Relaxed structures from a DFT study of O2 adsorbed on Ir(111) precovered with 1.9 hfac per nm²

They can include metastable forms and reference structures, such as a clean host or a free molecule. Learned potentials proposed many of the starting structures, and made any amorphous part.

A slab (C15F18H3Ir150O8), relaxed in rev-vdW-DF2 with the first 100 atoms held:
194
Lattice="13.643 0 0 -6.8215 11.8152 0 0 0 30" pbc="T T F"
Ir 1.364 0.788 6
Ir 4.093 0.788 6
Ir 6.821 0.788 6
Ir 9.55 0.788 6
Ir 12.279 0.788 6
Ir 0 3.151 6
Ir 2.729 3.151 6
Ir 5.457 3.151 6
Ir 8.186 3.151 6
Ir 10.914 3.151 6
Ir -1.364 5.514 6
Ir 1.364 5.514 6
Ir 4.093 5.514 6
Ir 6.822 5.514 6
Ir 9.55 5.514 6
Ir -2.729 7.877 6
Ir 0 7.877 6
Ir 2.729 7.877 6
Ir 5.457 7.877 6
Ir 8.186 7.877 6
Ir -4.093 10.24 6
Ir -1.364 10.24 6
Ir 1.364 10.24 6
Ir 4.093 10.24 6
Ir 6.822 10.24 6
Ir 0 0 8.228
Ir 2.729 0 8.228
Ir 5.457 0 8.228
Ir 8.186 0 8.228
Ir 10.914 0 8.228
Ir -1.364 2.363 8.228
Ir 1.364 2.363 8.228
Ir 4.093 2.363 8.228
Ir 6.822 2.363 8.228
Ir 9.55 2.363 8.228
Ir -2.729 4.726 8.228
Ir 0 4.726 8.228
Ir 2.729 4.726 8.228
Ir 5.457 4.726 8.228
Ir 8.186 4.726 8.228
Ir -4.093 7.089 8.228
Ir -1.364 7.089 8.228
Ir 1.364 7.089 8.228
Ir 4.093 7.089 8.228
Ir 6.821 7.089 8.228
Ir -5.457 9.452 8.228
Ir -2.729 9.452 8.228
Ir 0 9.452 8.228
Ir 2.729 9.452 8.228
Ir 5.457 9.452 8.228
Ir 0 1.575 10.456
Ir 2.729 1.575 10.456
Ir 5.457 1.575 10.456
Ir 8.186 1.575 10.456
Ir 10.914 1.575 10.456
Ir -1.364 3.938 10.456
Ir 1.364 3.938 10.456
Ir 4.093 3.938 10.456
Ir 6.822 3.938 10.456
Ir 9.55 3.938 10.456
Ir -2.729 6.301 10.456
Ir 0 6.301 10.456
Ir 2.729 6.301 10.456
Ir 5.457 6.301 10.456
Ir 8.186 6.301 10.456
Ir -4.093 8.665 10.456
Ir -1.364 8.665 10.456
Ir 1.364 8.665 10.456
Ir 4.093 8.665 10.456
Ir 6.821 8.665 10.456
Ir -5.457 11.027 10.456
Ir -2.729 11.027 10.456
Ir 0 11.027 10.456
Ir 2.729 11.027 10.456
Ir 5.457 11.027 10.456
Ir 1.364 0.788 12.684
Ir 4.093 0.788 12.684
Ir 6.821 0.788 12.684
Ir 9.55 0.788 12.684
Ir 12.279 0.788 12.684
Ir 0 3.151 12.684
Ir 2.729 3.151 12.684
Ir 5.457 3.151 12.684
Ir 8.186 3.151 12.684
Ir 10.914 3.151 12.684
Ir -1.364 5.514 12.684
Ir 1.364 5.514 12.684
Ir 4.093 5.514 12.684
Ir 6.822 5.514 12.684
Ir 9.55 5.514 12.684
Ir -2.729 7.877 12.684
Ir 0 7.877 12.684
Ir 2.729 7.877 12.684
Ir 5.457 7.877 12.684
Ir 8.186 7.877 12.684
Ir -4.093 10.24 12.684
Ir -1.364 10.24 12.684
Ir 1.364 10.24 12.684
Ir 4.093 10.24 12.684
Ir 6.822 10.24 12.684
Ir 5.477 0.011 14.912
Ir 8.188 0.007 14.908
Ir 9.562 2.347 14.926
Ir 1.357 2.365 14.895
Ir 4.107 2.358 14.902
Ir 6.827 2.359 14.897
Ir 12.281 2.354 14.909
Ir -2.716 4.723 14.922
Ir -0.005 4.706 14.92
Ir 2.713 4.719 14.904
Ir 5.458 4.745 14.904
Ir 8.197 4.729 14.883
Ir -4.085 7.083 14.898
Ir -1.374 7.08 14.899
Ir 1.355 7.095 14.883
Ir 4.095 7.098 14.899
Ir 6.808 7.101 14.917
Ir -2.725 9.447 14.881
Ir 8.19 9.431 14.939
Ir -0.016 9.454 14.935
Ir 2.731 9.469 14.93
Ir 5.452 9.451 14.908
Ir -4.094 11.807 14.88
Ir 6.804 11.81 14.926
Ir 4.092 11.811 14.972
Ir 2.738 1.565 17.043
Ir 4.091 3.941 17.043
Ir 6.832 3.964 17.045
Ir 2.702 6.304 17.049
Ir 5.429 1.589 17.125
Ir 10.875 1.596 17.107
Ir 1.377 3.97 17.133
Ir 9.518 3.982 17.062
Ir 0.005 6.294 17.067
Ir 5.469 6.279 17.134
Ir 8.168 6.311 17.063
Ir 1.335 8.614 17.061
Ir -4.072 8.708 17.121
Ir -1.38 8.7 17.134
Ir -5.41 11.047 17.059
Ir 2.723 10.981 17.111
Ir -2.717 11.059 17.06
Ir 5.5 11.051 17.106
Ir 0.049 1.583 17.153
Ir 8.158 1.62 17.155
Ir -1.384 3.918 17.184
Ir -2.739 6.282 17.152
Ir 4.071 8.622 17.154
Ir 6.823 8.685 17.182
Ir 0.026 11.031 17.18
O -2.727 8.398 18.787
O 11.041 2.077 19.045
O -2.746 6.96 19.014
O 5.865 10.664 19.043
O 2.213 10.874 19.049
C -1.531 2.945 19.114
C 6.068 9.3 19.108
C 0.928 11.376 19.112
C 7.876 1.112 19.233
O 5.577 1.856 19.213
C -0.246 2.066 19.228
O 1.538 3.696 19.22
O 5.153 6.273 19.216
C 4.66 8.639 19.231
C 6.719 1.829 19.736
C 0.949 2.713 19.736
C 4.608 7.28 19.736
H -0.491 1.151 19.788
H 8.79 1.353 19.797
H 3.997 9.314 19.793
F 10.651 4.474 20.228
F 0.242 9.335 20.163
F -5.463 9.724 20.159
C -1.781 3.889 20.308
C 7.028 9.031 20.287
C 0.214 10.678 20.289
F -0.841 4.859 20.4
F 7.339 7.718 20.405
F -1.081 11.063 20.402
F 2.405 1.067 20.567
F 7.546 3.843 20.622
F 2.445 7.055 20.629
C 1.656 2.125 20.983
C 6.876 2.719 20.994
C 3.754 6.981 20.992
F 5.691 3.076 21.499
F -1.747 3.188 21.471
F 3.994 5.759 21.476
F 6.454 9.416 21.455
F 0.829 10.987 21.459
F 2.466 3.019 21.559
F 0.775 1.679 21.894
F 7.594 2.102 21.949
F 3.971 7.888 21.96

A slab (C15F18H3Ir150O8), relaxed in rev-vdW-DF2 with the first 100 atoms held:
194
Lattice="13.643 0 0 -6.8215 11.8152 0 0 0 30" pbc="T T F"
Ir 1.364 0.788 6
Ir 4.093 0.788 6
Ir 6.821 0.788 6
Ir 9.55 0.788 6
Ir 12.279 0.788 6
Ir 0 3.151 6
Ir 2.729 3.151 6
Ir 5.457 3.151 6
Ir 8.186 3.151 6
Ir 10.914 3.151 6
Ir -1.364 5.514 6
Ir 1.364 5.514 6
Ir 4.093 5.514 6
Ir 6.822 5.514 6
Ir 9.55 5.514 6
Ir -2.729 7.877 6
Ir 0 7.877 6
Ir 2.729 7.877 6
Ir 5.457 7.877 6
Ir 8.186 7.877 6
Ir -4.093 10.24 6
Ir -1.364 10.24 6
Ir 1.364 10.24 6
Ir 4.093 10.24 6
Ir 6.822 10.24 6
Ir 0 0 8.228
Ir 2.729 0 8.228
Ir 5.457 0 8.228
Ir 8.186 0 8.228
Ir 10.914 0 8.228
Ir -1.364 2.363 8.228
Ir 1.364 2.363 8.228
Ir 4.093 2.363 8.228
Ir 6.822 2.363 8.228
Ir 9.55 2.363 8.228
Ir -2.729 4.726 8.228
Ir 0 4.726 8.228
Ir 2.729 4.726 8.228
Ir 5.457 4.726 8.228
Ir 8.186 4.726 8.228
Ir -4.093 7.089 8.228
Ir -1.364 7.089 8.228
Ir 1.364 7.089 8.228
Ir 4.093 7.089 8.228
Ir 6.821 7.089 8.228
Ir -5.457 9.452 8.228
Ir -2.729 9.452 8.228
Ir 0 9.452 8.228
Ir 2.729 9.452 8.228
Ir 5.457 9.452 8.228
Ir 0 1.575 10.456
Ir 2.729 1.575 10.456
Ir 5.457 1.575 10.456
Ir 8.186 1.575 10.456
Ir 10.914 1.575 10.456
Ir -1.364 3.938 10.456
Ir 1.364 3.938 10.456
Ir 4.093 3.938 10.456
Ir 6.822 3.938 10.456
Ir 9.55 3.938 10.456
Ir -2.729 6.301 10.456
Ir 0 6.301 10.456
Ir 2.729 6.301 10.456
Ir 5.457 6.301 10.456
Ir 8.186 6.301 10.456
Ir -4.093 8.665 10.456
Ir -1.364 8.665 10.456
Ir 1.364 8.665 10.456
Ir 4.093 8.665 10.456
Ir 6.821 8.665 10.456
Ir -5.457 11.027 10.456
Ir -2.729 11.027 10.456
Ir 0 11.027 10.456
Ir 2.729 11.027 10.456
Ir 5.457 11.027 10.456
Ir 1.364 0.788 12.684
Ir 4.093 0.788 12.684
Ir 6.821 0.788 12.684
Ir 9.55 0.788 12.684
Ir 12.279 0.788 12.684
Ir 0 3.151 12.684
Ir 2.729 3.151 12.684
Ir 5.457 3.151 12.684
Ir 8.186 3.151 12.684
Ir 10.914 3.151 12.684
Ir -1.364 5.514 12.684
Ir 1.364 5.514 12.684
Ir 4.093 5.514 12.684
Ir 6.822 5.514 12.684
Ir 9.55 5.514 12.684
Ir -2.729 7.877 12.684
Ir 0 7.877 12.684
Ir 2.729 7.877 12.684
Ir 5.457 7.877 12.684
Ir 8.186 7.877 12.684
Ir -4.093 10.24 12.684
Ir -1.364 10.24 12.684
Ir 1.364 10.24 12.684
Ir 4.093 10.24 12.684
Ir 6.822 10.24 12.684
Ir 0 0.006 14.905
Ir 5.447 0.004 14.869
Ir -1.336 2.35 14.912
Ir 1.361 2.358 14.901
Ir 4.09 2.366 14.888
Ir 6.834 2.368 14.945
Ir 9.528 2.354 14.909
Ir -2.722 4.742 14.904
Ir 0.019 4.734 14.929
Ir 2.729 4.731 14.879
Ir 8.176 4.724 14.909
Ir -1.36 7.095 14.9
Ir 1.356 7.103 14.923
Ir 4.101 7.085 14.895
Ir 6.828 7.075 14.898
Ir 9.553 7.073 14.937
Ir -2.729 9.441 14.904
Ir 0.001 9.436 14.897
Ir 5.476 9.442 14.91
Ir 8.174 9.444 14.945
Ir 2.717 9.466 14.94
Ir -4.123 11.796 14.904
Ir 1.357 11.81 14.872
Ir 4.071 11.802 14.904
Ir 5.445 4.711 14.968
Ir 10.959 1.611 17.048
Ir -0.065 11.036 17.022
Ir 5.421 11.034 17.05
Ir 5.464 1.549 17.058
Ir 2.783 1.553 17.097
Ir -1.359 3.914 17.053
Ir 6.796 3.917 17.135
Ir 9.568 3.922 17.057
Ir 1.372 4.011 17.091
Ir 4.049 3.963 17.12
Ir -2.738 6.267 17.119
Ir 2.735 6.333 17.062
Ir -4.08 8.661 17.062
Ir 1.371 8.67 17.13
Ir 4.086 8.679 17.053
Ir 6.798 8.69 17.117
Ir -5.437 11.028 17.123
Ir -2.726 11.034 17.061
Ir 8.214 1.563 17.174
Ir -0.037 6.308 17.194
Ir 5.443 6.339 17.188
Ir 8.188 6.287 17.153
Ir -1.371 8.707 17.168
Ir 2.727 11.076 17.168
Ir 0.014 1.581 17.317
O 2.559 3.649 18.841
O 8.523 1.015 19.046
C 2.409 2.243 19.033
O 6.378 8.304 19.045
O 2.356 11.584 19.038
O -2.224 6.165 19.061
C -0.94 6.663 19.12
C 6.187 6.938 19.109
O -5.723 11.298 19.116
O 7.121 3.927 19.207
C 7.601 6.292 19.238
C -1.059 8.218 19.242
O 1.246 8.919 19.203
C 0.401 0.606 19.31
C 0.951 1.933 19.258
C 7.678 4.932 19.723
C 0.113 8.91 19.744
H 0.403 2.697 19.814
H 8.246 6.969 19.812
H -1.953 8.452 19.835
F 5.305 11.108 19.878
F 4.602 2.268 20.01
C 3.336 1.822 20.189
F 4.091 7.356 20.193
C 12.848 0.38 20.251
F 3.388 0.484 20.343
F 12.012 1.44 20.307
F -0.367 4.642 20.263
C -0.239 5.989 20.318
C 5.237 6.65 20.292
F 4.915 5.339 20.381
F 1.079 6.281 20.382
F 9.578 3.807 20.566
F -0.474 11.003 20.624
C 8.536 4.575 20.963
C 0 9.79 21.013
F 2.884 2.353 21.353
F 13.31 0.149 21.498
F -0.8 6.392 21.484
F 5.833 6.997 21.462
F 9.028 5.668 21.573
F 1.183 9.959 21.606
F 7.805 3.879 21.849
F -0.867 9.273 21.903

A slab (C15F18H3Ir150O8), relaxed in rev-vdW-DF2 with the first 100 atoms held:
194
Lattice="13.643 0 0 -6.8215 11.8152 0 0 0 30" pbc="T T F"
Ir 1.364 0.788 6
Ir 4.093 0.788 6
Ir 6.821 0.788 6
Ir 9.55 0.788 6
Ir 12.279 0.788 6
Ir 0 3.151 6
Ir 2.729 3.151 6
Ir 5.457 3.151 6
Ir 8.186 3.151 6
Ir 10.914 3.151 6
Ir -1.364 5.514 6
Ir 1.364 5.514 6
Ir 4.093 5.514 6
Ir 6.822 5.514 6
Ir 9.55 5.514 6
Ir -2.729 7.877 6
Ir 0 7.877 6
Ir 2.729 7.877 6
Ir 5.457 7.877 6
Ir 8.186 7.877 6
Ir -4.093 10.24 6
Ir -1.364 10.24 6
Ir 1.364 10.24 6
Ir 4.093 10.24 6
Ir 6.822 10.24 6
Ir 0 0 8.228
Ir 2.729 0 8.228
Ir 5.457 0 8.228
Ir 8.186 0 8.228
Ir 10.914 0 8.228
Ir -1.364 2.363 8.228
Ir 1.364 2.363 8.228
Ir 4.093 2.363 8.228
Ir 6.822 2.363 8.228
Ir 9.55 2.363 8.228
Ir -2.729 4.726 8.228
Ir 0 4.726 8.228
Ir 2.729 4.726 8.228
Ir 5.457 4.726 8.228
Ir 8.186 4.726 8.228
Ir -4.093 7.089 8.228
Ir -1.364 7.089 8.228
Ir 1.364 7.089 8.228
Ir 4.093 7.089 8.228
Ir 6.821 7.089 8.228
Ir -5.457 9.452 8.228
Ir -2.729 9.452 8.228
Ir 0 9.452 8.228
Ir 2.729 9.452 8.228
Ir 5.457 9.452 8.228
Ir 0 1.575 10.456
Ir 2.729 1.575 10.456
Ir 5.457 1.575 10.456
Ir 8.186 1.575 10.456
Ir 10.914 1.575 10.456
Ir -1.364 3.938 10.456
Ir 1.364 3.938 10.456
Ir 4.093 3.938 10.456
Ir 6.822 3.938 10.456
Ir 9.55 3.938 10.456
Ir -2.729 6.301 10.456
Ir 0 6.301 10.456
Ir 2.729 6.301 10.456
Ir 5.457 6.301 10.456
Ir 8.186 6.301 10.456
Ir -4.093 8.665 10.456
Ir -1.364 8.665 10.456
Ir 1.364 8.665 10.456
Ir 4.093 8.665 10.456
Ir 6.821 8.665 10.456
Ir -5.457 11.027 10.456
Ir -2.729 11.027 10.456
Ir 0 11.027 10.456
Ir 2.729 11.027 10.456
Ir 5.457 11.027 10.456
Ir 1.364 0.788 12.684
Ir 4.093 0.788 12.684
Ir 6.821 0.788 12.684
Ir 9.55 0.788 12.684
Ir 12.279 0.788 12.684
Ir 0 3.151 12.684
Ir 2.729 3.151 12.684
Ir 5.457 3.151 12.684
Ir 8.186 3.151 12.684
Ir 10.914 3.151 12.684
Ir -1.364 5.514 12.684
Ir 1.364 5.514 12.684
Ir 4.093 5.514 12.684
Ir 6.822 5.514 12.684
Ir 9.55 5.514 12.684
Ir -2.729 7.877 12.684
Ir 0 7.877 12.684
Ir 2.729 7.877 12.684
Ir 5.457 7.877 12.684
Ir 8.186 7.877 12.684
Ir -4.093 10.24 12.684
Ir -1.364 10.24 12.684
Ir 1.364 10.24 12.684
Ir 4.093 10.24 12.684
Ir 6.822 10.24 12.684
Ir 6.844 2.347 14.923
Ir 1.369 2.364 14.88
Ir 4.096 2.365 14.881
Ir 12.271 2.368 14.897
Ir -2.723 4.723 14.909
Ir -0.011 4.726 14.906
Ir 2.73 4.741 14.894
Ir 5.462 4.738 14.914
Ir 8.201 4.717 14.902
Ir -4.082 7.088 14.925
Ir -1.378 7.092 14.95
Ir 1.368 7.098 14.912
Ir 4.082 7.099 14.906
Ir 6.805 7.073 14.907
Ir -2.745 9.448 14.902
Ir -0.009 9.426 14.929
Ir 5.439 9.443 14.902
Ir 8.178 9.447 14.901
Ir 2.724 9.462 14.943
Ir -4.102 11.794 14.91
Ir -1.379 11.805 14.882
Ir 1.357 11.809 14.88
Ir 4.07 11.813 14.93
Ir 6.82 11.804 14.916
Ir 9.542 2.362 14.952
Ir 0.035 1.594 17.045
Ir 6.792 8.65 17.049
Ir -0.047 11.039 17.018
Ir 2.741 1.575 17.07
Ir 5.444 1.577 17.067
Ir 10.956 1.59 17.099
Ir 1.384 3.926 17.073
Ir 4.091 3.892 17.055
Ir 6.83 3.92 17.072
Ir -2.751 6.328 17.112
Ir 0.032 6.269 17.067
Ir 5.471 6.26 17.128
Ir 8.157 6.302 17.052
Ir 1.35 8.649 17.123
Ir -4.144 8.669 17.149
Ir -1.347 8.68 17.11
Ir 5.462 11.011 17.06
Ir -5.482 11.063 17.128
Ir 2.726 11.075 17.137
Ir 8.18 1.583 17.189
Ir -1.322 3.932 17.176
Ir 9.56 3.988 17.201
Ir 2.742 6.273 17.176
Ir 4.098 8.68 17.193
Ir -2.722 11.027 17.182
O 8.443 0.947 19.039
O -3.111 5.967 19.048
O 4.91 6.082 19.049
O -1.488 9.219 19.035
O 2.313 11.539 19.001
C 10.315 4.603 19.131
C 3.625 6.573 19.112
C -2.575 10.068 19.105
O 11.249 1.562 19.178
O 1.439 8.861 19.194
C -3.837 9.17 19.231
O -5.64 10.779 19.214
C -1.926 3.931 19.25
C 3.733 8.13 19.262
C 11.761 2.563 19.735
C -5.065 9.774 19.705
H -1.273 4.589 19.841
H -3.582 8.253 19.784
C 2.543 8.791 19.78
H 4.617 8.356 19.876
F 2.861 4.493 20.041
F 8.156 4.922 20.132
F -1.168 11.71 20.138
C 9.377 4.38 20.338
C 2.918 5.826 20.266
C -2.327 11.034 20.284
F 3.496 0.125 20.42
F 1.644 6.263 20.451
F 9.211 3.069 20.618
F 7.743 7.808 20.733
F 0.219 2.567 20.795
C 7.872 9.141 20.928
C -1.085 2.262 21.026
F 6.649 9.661 21.114
C 2.599 9.47 21.175
F 3.662 10.305 21.218
F 12.475 0.977 21.378
F 9.897 4.969 21.444
F 3.586 6.004 21.426
F 1.488 10.156 21.442
F -2.251 10.341 21.447
F -1.519 3.028 22.045
F -5.041 9.338 22.043
F 2.769 8.535 22.135

A slab (C15F18H3Ir150O8), relaxed in rev-vdW-DF2 with the first 100 atoms held:
194
Lattice="13.643 0 0 -6.8215 11.8152 0 0 0 30" pbc="T T F"
Ir 1.364 0.788 6
Ir 4.093 0.788 6
Ir 6.821 0.788 6
Ir 9.55 0.788 6
Ir 12.279 0.788 6
Ir 0 3.151 6
Ir 2.729 3.151 6
Ir 5.457 3.151 6
Ir 8.186 3.151 6
Ir 10.914 3.151 6
Ir -1.364 5.514 6
Ir 1.364 5.514 6
Ir 4.093 5.514 6
Ir 6.822 5.514 6
Ir 9.55 5.514 6
Ir -2.729 7.877 6
Ir 0 7.877 6
Ir 2.729 7.877 6
Ir 5.457 7.877 6
Ir 8.186 7.877 6
Ir -4.093 10.24 6
Ir -1.364 10.24 6
Ir 1.364 10.24 6
Ir 4.093 10.24 6
Ir 6.822 10.24 6
Ir 0 0 8.228
Ir 2.729 0 8.228
Ir 5.457 0 8.228
Ir 8.186 0 8.228
Ir 10.914 0 8.228
Ir -1.364 2.363 8.228
Ir 1.364 2.363 8.228
Ir 4.093 2.363 8.228
Ir 6.822 2.363 8.228
Ir 9.55 2.363 8.228
Ir -2.729 4.726 8.228
Ir 0 4.726 8.228
Ir 2.729 4.726 8.228
Ir 5.457 4.726 8.228
Ir 8.186 4.726 8.228
Ir -4.093 7.089 8.228
Ir -1.364 7.089 8.228
Ir 1.364 7.089 8.228
Ir 4.093 7.089 8.228
Ir 6.821 7.089 8.228
Ir -5.457 9.452 8.228
Ir -2.729 9.452 8.228
Ir 0 9.452 8.228
Ir 2.729 9.452 8.228
Ir 5.457 9.452 8.228
Ir 0 1.575 10.456
Ir 2.729 1.575 10.456
Ir 5.457 1.575 10.456
Ir 8.186 1.575 10.456
Ir 10.914 1.575 10.456
Ir -1.364 3.938 10.456
Ir 1.364 3.938 10.456
Ir 4.093 3.938 10.456
Ir 6.822 3.938 10.456
Ir 9.55 3.938 10.456
Ir -2.729 6.301 10.456
Ir 0 6.301 10.456
Ir 2.729 6.301 10.456
Ir 5.457 6.301 10.456
Ir 8.186 6.301 10.456
Ir -4.093 8.665 10.456
Ir -1.364 8.665 10.456
Ir 1.364 8.665 10.456
Ir 4.093 8.665 10.456
Ir 6.821 8.665 10.456
Ir -5.457 11.027 10.456
Ir -2.729 11.027 10.456
Ir 0 11.027 10.456
Ir 2.729 11.027 10.456
Ir 5.457 11.027 10.456
Ir 1.364 0.788 12.684
Ir 4.093 0.788 12.684
Ir 6.821 0.788 12.684
Ir 9.55 0.788 12.684
Ir 12.279 0.788 12.684
Ir 0 3.151 12.684
Ir 2.729 3.151 12.684
Ir 5.457 3.151 12.684
Ir 8.186 3.151 12.684
Ir 10.914 3.151 12.684
Ir -1.364 5.514 12.684
Ir 1.364 5.514 12.684
Ir 4.093 5.514 12.684
Ir 6.822 5.514 12.684
Ir 9.55 5.514 12.684
Ir -2.729 7.877 12.684
Ir 0 7.877 12.684
Ir 2.729 7.877 12.684
Ir 5.457 7.877 12.684
Ir 8.186 7.877 12.684
Ir -4.093 10.24 12.684
Ir -1.364 10.24 12.684
Ir 1.364 10.24 12.684
Ir 4.093 10.24 12.684
Ir 6.822 10.24 12.684
Ir 5.477 0.011 14.911
Ir 8.188 0.007 14.909
Ir 9.562 2.347 14.926
Ir 1.357 2.365 14.895
Ir 4.106 2.358 14.902
Ir 6.827 2.359 14.897
Ir 12.282 2.354 14.91
Ir -2.716 4.723 14.922
Ir -0.005 4.706 14.919
Ir 2.713 4.719 14.904
Ir 5.458 4.745 14.904
Ir 8.197 4.729 14.883
Ir -4.085 7.083 14.898
Ir -1.374 7.08 14.899
Ir 1.355 7.095 14.883
Ir 4.095 7.098 14.899
Ir 6.808 7.1 14.917
Ir -2.725 9.447 14.881
Ir 8.19 9.431 14.939
Ir -0.016 9.454 14.935
Ir 2.731 9.469 14.93
Ir 5.452 9.451 14.909
Ir -4.094 11.807 14.88
Ir 6.804 11.81 14.926
Ir 4.092 11.811 14.973
Ir 2.738 1.565 17.043
Ir 4.091 3.941 17.043
Ir 6.832 3.964 17.045
Ir 2.701 6.303 17.049
Ir 5.429 1.589 17.124
Ir 10.875 1.597 17.108
Ir 1.377 3.971 17.131
Ir 9.518 3.982 17.062
Ir 0.005 6.295 17.067
Ir 5.47 6.278 17.133
Ir 8.168 6.311 17.064
Ir 1.335 8.614 17.061
Ir -4.072 8.708 17.121
Ir -1.38 8.7 17.133
Ir -5.41 11.047 17.059
Ir 2.722 10.98 17.112
Ir 5.501 11.049 17.108
Ir -2.717 11.059 17.06
Ir 0.049 1.582 17.154
Ir 8.159 1.621 17.156
Ir -1.383 3.918 17.184
Ir -2.739 6.282 17.152
Ir 4.07 8.623 17.155
Ir 6.823 8.682 17.18
Ir 0.024 11.032 17.179
O -2.726 8.4 18.785
O 11.041 2.08 19.044
O -2.745 6.963 19.014
O 5.877 10.659 19.041
O 2.206 10.869 19.048
C -1.527 2.945 19.115
C 6.071 9.292 19.108
C 0.922 11.378 19.113
C 7.879 1.109 19.236
O 5.582 1.865 19.212
C -0.25 2.065 19.233
O 1.542 3.688 19.217
O 5.14 6.274 19.213
C 4.662 8.644 19.234
C 6.729 1.849 19.724
C 0.965 2.691 19.719
C 4.581 7.28 19.719
H -0.493 1.146 19.787
H 8.795 1.35 19.796
H 3.998 9.323 19.791
F 0.198 9.338 20.144
F -5.444 9.677 20.143
F 10.669 4.505 20.205
C -1.781 3.889 20.309
C 7.03 9.017 20.286
C 0.205 10.68 20.288
F -0.819 4.835 20.426
F 7.308 7.698 20.42
F -1.078 11.094 20.42
F 1.947 0.773 20.685
F 7.875 3.659 20.711
F 2.461 7.472 20.748
C 1.668 2.074 20.954
C 6.908 2.746 20.973
C 3.709 6.992 20.966
F 2.811 2.704 21.241
F 3.625 5.682 21.22
F 5.782 3.395 21.284
F 6.471 9.433 21.449
F -1.793 3.18 21.467
F 0.842 10.957 21.453
F 7.299 2.012 22.033
F 0.861 2.116 22.032
F 4.217 7.616 22.048
